Calculated properties

Task: estimate the TPSS result for Pd2GeSb (Pmc2_1) (remark: doubtful: it includes the strain energy of another functional's geometry).
Answer: ΔEf -0.4 eV per atom

Q: What does hybrid DFT (HSE06) give for scheelite calcium wolframate (under uniaxial strain of -2% in the [001] direction)?
A: The calculated bandgap is 5.8 eV.

Q: What does HISS give for Na2CsNbO4 (I-42m) (under biaxial strain of -3% in the (001) plane) (remark: without LO-TO splitting)?
A: The highest phonon wavenumber at q = 0 (without LO–TO splitting) is 865 1/cm.

Task: estimate the DFT (r2SCAN) result for Pb2SnZnS4 (Pm).
Answer: ΔEf -0.6 eV per atom

Task: estimate the rev-vdW-DF2 result for ordered Sn1.5Ge1.5Pb (R3m).
Answer: volume per atom 33 Å³ per atom

Q: What does PET-OMat-S (machine-learned potential) give for Cd4SSe2Te (P3m1)?
A: The frequency of the lowest Γ-point optical mode (negative values denote imaginary frequencies) is 26.74 1/cm, the average lattice thermal conductivity at room temperature is 4.109 W/mK, the κL (⊥ c, 300 K) is 4.307 W/mK, the lattice thermal conductivity in the c direction at room temperature is 3.711 W/mK and the mean phonon thermal conductivity κph at room temperature, excluding phonon-isotope scattering is 4.167 W/mK.

Task: estimate the hybrid DFT (HSE06) result for FePt4 (I4/m).
Answer: isotropic aggregate VS 1.849 km/s and Debye temperature from elastic constants 252.5 K

Q: What does hybrid DFT (HSE06) give for Ba3SrBi2O (Immm)?
A: The density is 6.189 g cm⁻³, the average distance from each atom to its closest neighbor is 3.030 angstrom, the a is 5.175 angstrom, the lattice constant b is 5.249 angstrom, the lattice parameter c is 18.44 angstrom and the average Ba nearest-neighbor distance is 2.939 angstrom.